Calculated properties

Si2P4O3F2 (space group P21) by r2SCAN+rVV10 → D_calc 2.25 g/cm³, cohesive energy E_c 5.09 eV atom⁻¹
orthorhombic Al3GaO6 (space group Pna2_1, orthorhombic) by r2SCAN → D_calc 4.41 g/cm³, formation energy with respect to competing phases 23 meV atom⁻¹, cohesive energy E_c 6.05 eV atom⁻¹
LaNi2H5 (space group Cmm2) by r2SCAN → cell volume per atom 9.4 Å³ per atom
tetragonal CaHMnP (space group P4/nmm, tetragonal) by r2SCAN → effective mass of electrons 1.51 m_e
orthorhombic AgNa2Sb (space group Cmcm, orthorhombic) by HSE06 → calculated direct band gap 1.15 eV
Mg2Cu (space group Pnma), wavelength: 633, thickness: 10 by r2SCAN, from the optical spectrum → Drude plasma energy ħω_p 7.20 eV
hexagonal BCaNaO3 (space group P6_3/m, hexagonal) by r2SCAN, of the electrons alone, at long wavelengths → n 1.626, refractive index anisotropy (Δn) 0.033
tetragonal BaFMnSb (space group P4/nmm, tetragonal) by r2SCAN+rVV10 → cell volume per atom 24.2 Å³ per atom